Calculations on an adatom of Cs on free-standing monolayer 2H-MoS2 with dielectric-dependent range-separated hybrid r2SCAN (remark: a further charge may be stable) yield a q at E_F = E_VBM + E_g/2 of 1 e, a highest thermodynamically stable charge state of 1 e and a smallest stable q (signed) of 0.00 e.
Calculations on a surface Ir atom (bonded to 9 Ir, and to C of the adsorbate; 1.1 Å below the adsorbate-free surface's top heavy atom) beside reacted Co(CO)3(NO) (split into C2CoNO3 (on Ir) and CO (on Ir and O)) on Ir(111) with one fcc-bound O atom per four top-layer Ir atoms (2×2 periodicity) (coverage 0.98 per nm²) with RPBE ΔSCF on r2SCAN+rVV10 geometries (remark: its lab check passed, but had no case like this; other products may be lower) yield an E_B(Ir 4f7/2) (E_F = 0, calibrated to one experimental line) of 60.74 eV and an Ir 4f7/2 chemical shift referenced to the substrate's own Ir 4f7/2 line of -0.07 eV.
Calculations on the etch step *ZrF + HF(g) → *ZrF-F + H (on 1 O), where F is shared with Zr (HF splitting its H-F bond; once the site has reacted with 1 HF) on bare monoclinic ZrO2(001) (1.07 nm² cell) with r2SCAN+rVV10 (remark: not checked against measurements; no saddle was found; the barrier from the intact adsorbed state is unknown; the surface is metastable, as it has a lower form) yield an activation barrier with respect to the path's initial configuration of 0.00 eV.
With optB88-vdW//rev-vdW-DF2, we obtain for the reaction Si₂H₆* → SiH₃SiH₂* + H* on Ni/Si-terminated NiSi(111) with 1.9 dmap (1-dimethylamino-2-propoxide) per nm² preadsorbed (1.54 nm² cell, dmap: 1-dimethylamino-2-propoxide) (remark: not checked against measurements; an adsorbed state may be short-lived; the layer rearranges into a lower form than its reference; the layer has a lower arrangement that the search missed) a ΔE_r (each adsorbed species calculated separately) of -1.25 eV.